We ran r2SCAN ΔSCF on an O atom (neighbours Zn at 1.90 Å (which has 4 O), Zn at 1.92 Å (3 O), In at 2.22 Å (5 O), Zn at 2.27 Å (5 O); 3.02 Å from the defect) at interstitial H (charge -1; as H on metal; nearest metals Zn at 1.6 Å, Zn at 1.6 Å, In at 2.9 Å, In at 2.9 Å and In at 3.2 Å) in indium zinc oxide (amorphous, 1 In per 1 Zn) (remark: not checked against measurements; a learned potential made the glass; usually not the lowest form at this charge; includes a lasting rearrangement of the glass; without the cell's charged background, about 0.2 eV higher per unit of positive charge) and found that its ΔBE(O 1s) relative to the O mean in the defect-free film is -0.12 eV.
We ran r2SCAN ΔSCF on HSE06 geometries on an O atom (bonded to 2 Al at 1.70 to 1.72 Å with an angle of 119°; 2.4 Å from the defect's centre; 5.2 Å into the amorphous Al2O3 from the interface at the Ga face (0001) of Al0.25Ga0.75N) at interstitial H (charge -1; 3.4 Å into the amorphous Al2O3 from the interface at the Ga face (0001) of Al0.25Ga0.75N) in a stack of Al2O3 on Al0.25Ga0.75N(0001) (remark: atoms' shifts narrowly missed their lab check; one small model of the interface; the glass has partly ordered) and found that its O 1s core-level shift relative to the same atom in the defect-free structure is -0.35 eV.
We ran HSE06 ΔSCF on r2SCAN+rVV10 geometries on an O atom (bonded to 2 H, and to Hf of the surface; donating an H bond to F) of intact adsorbed H2O on surface-fluorinated (-111)-oriented monoclinic HfO2 (fluorine areal density 18.3 nm⁻²) (coverage 0.76 × 10¹⁴ cm⁻²) (remark: not checked against measurements; the surface is metastable, as it has a lower form; a bond of the surface opens) and found that its O 1s binding energy shift relative to O bonded to 2 H in gas-phase H2O is 1.03 eV.
We ran LAK ΔSCF on r2SCAN geometries on an O atom (neighbours Ga at 1.86 Å (which has 4 O), Zn at 1.96 Å (4 O), Zn at 2.04 Å (4 O), Zn at 2.05 Å (2 O); 2.43 Å from the defect) at an O vacancy with one H 2.6 Å away (charge -1; as H on metal; the missing O was bonded to 1 Ga and 2 Zn; the metals nearest to the vacant site are Zn at 1.4 Å, Zn at 1.5 Å, Zn at 1.8 Å, Ga at 2.5 Å and Zn at 2.9 Å) in amorphous Ga-Zn oxide (Ga:Zn = 1:5) (remark: not checked against measurements; a learned potential made the glass; it may ionize in a larger cell; metals trap two of the electrons, and in HSE06 such forms are almost never as stable as charge +1; without the cell's charged background, about 0.2 eV higher per unit of positive charge) and found that its ΔBE(O 1s) relative to the O mean in the defect-free film is 0.93 eV.
When an O atom (neighbours In at 2.08 Å (which has 5 O), In at 2.18 Å (5 O), In at 2.25 Å (4 O), In at 2.37 Å (5 O); 2.96 Å from the defect) at an O vacancy holding one H (charge +1; as H on metal; the missing O was bonded to 2 In and 1 Ga; nearest metals In at 1.8 Å, In at 2.2 Å, Ga at 2.8 Å, In at 3.2 Å and In at 3.6 Å) in In-Ga-Zn oxide (amorphous, 10:1:1 metal atomic ratio) is calculated with HSE06 ΔSCF on r2SCAN geometries (remark: not checked against measurements; a learned potential made the glass; without the cell's charged background, about 0.2 eV higher per unit of positive charge), the ΔBE(O 1s) relative to the O mean in the defect-free film is 0.19 eV.
When an O atom (bonded to 3 Hf at 2.02 to 2.29 Å; 2.1 Å from the defect's centre; 5.6 Å into the amorphous HfO2 from the other interface) at an O vacancy (charge +2; 5.8 Å into the amorphous HfO2 from the interface) in a stack of amorphous HfO2 film on amorphous InGa3Zn2O8 is calculated with HSE06 ΔSCF (remark: atoms' shifts narrowly missed their lab check; one small model of the interface), the O 1s core-level shift relative to the same atom in the defect-free structure is 0.60 eV.
When an O atom (in O2Ru; bonded to Ru, and to 2 W of the surface) of reacted RuO4 (split into O2Ru (on W) and 2 × O (on W)) on W(110) with one threefold-site O atom per two top-layer W atoms (2×1 periodicity) (coverage 0.88 × 10¹⁴ cm⁻²) is calculated with PBEsol ΔSCF on r2SCAN+rVV10 geometries (remark: not checked against measurements; other products may be lower), the O 1s BE shift (after adding the work function of the surface without adsorbates, reference: O attached to Ru in RuO4 vapor) is -3.94 eV.
When a hydroxyl's O at interstitial H (charge -1; with two electrons trapped on metals) in indium zinc oxide (amorphous, 1 In per 2 Zn) is calculated with LAK ΔSCF on r2SCAN geometries (remark: a learned potential made the glass; without the cell's charged background, about 0.2 eV higher per unit of positive charge; most sites may ionize in a larger cell; most sites include a lasting rearrangement of the glass; most sites are probably less stable than at charge +1), the O 1s ⟨ΔEb⟩ over the 3 sites with bonds to 2 Zn (zero at the mean O binding energy of the film without defects) is 1.00 eV and the O 1s ⟨ΔEb⟩ over the 7 sites with bonds to 3 Zn (zero at the mean O binding energy of the film without defects) is 1.77 eV.
We ran r2SCAN ΔSCF on an O atom (neighbours Ga at 1.82 Å (which has 4 O), In at 2.10 Å (4 O), In at 2.14 Å (5 O); 2.39 Å from the defect) at an O vacancy (charge 0; the missing O was bonded to 2 In and 1 Ga; nearest metals Ga at 1.6 Å, In at 1.8 Å, In at 2.5 Å, In at 3.3 Å and In at 3.5 Å) in In-Ga-Zn oxide (amorphous, 4:1:1 metal atomic ratio) (remark: not checked against measurements; a learned potential made the glass) and found that its ΔBE(O 1s) relative to the O mean in the defect-free film is 0.33 eV.
We ran PBEsol ΔSCF on HSE06 geometries on an O atom (bonded to 3 Hf at 2.06 to 2.12 Å; 3.3 Å from the defect's centre; 1.8 Å into the amorphous HfO2 from the interface) at interstitial O (charge -2; 1.1 Å into the amorphous InGaZnO4 from the interface) in a stack of amorphous HfO2 film on amorphous InGaZnO4 (remark: atoms' shifts narrowly missed their lab check; one small model of the interface; includes a wider rearrangement of the stack; atoms move off their sites) and found that its O 1s binding energy shift relative to the average inside the defect-free amorphous HfO2 is -0.37 eV, its initial-state contribution to the O 1s core-level shift relative to the mean line position inside defect-free amorphous HfO2 is -0.36 eV and its final-state shift ΔEFS(O 1s) vs. the mean line inside a-HfO2 without the defect is -0.01 eV.
We ran LAK ΔSCF on r2SCAN geometries on an O atom (of a hydroxyl; neighbours Ga at 1.91 Å (which has 4 O), Zn at 1.93 Å (3 O); H at 0.994 Å; 0.99 Å from the defect) at two interstitial H from a split H2 (charge 0; as one H on metal and a hydroxyl; the metals nearest to either H are Zn at 1.6 Å, Ga at 2.5 Å, Zn at 2.5 Å, Ga at 3.2 Å and In at 3.7 Å) in amorphous InGaZnO4 with a low mass density of 4.75 g cm⁻³ (remark: a learned potential made the glass) and found that its ΔBE(O 1s) relative to the O mean in the defect-free film is 1.89 eV.
We ran PBEsol ΔSCF on HSE06 geometries on an O atom (bonded to 3 Hf at 2.03 to 2.12 Å; 2.8 Å from the defect's centre; 5.8 Å into the amorphous HfO2 from the other interface) at interstitial H (charge -1; 4.2 Å into the amorphous HfO2 from the interface) in a stack of amorphous HfO2 film on amorphous Al2O3 (remark: atoms' shifts narrowly missed their lab check; one small model of the interface; includes a wider rearrangement of the stack) and found that its O 1s binding energy shift relative to the average inside the defect-free amorphous HfO2 is -0.26 eV, its initial-state contribution to the O 1s core-level shift relative to the mean line position inside defect-free amorphous HfO2 is -0.31 eV and its final-state shift ΔEFS(O 1s) vs. the mean line inside a-HfO2 without the defect is 0.05 eV.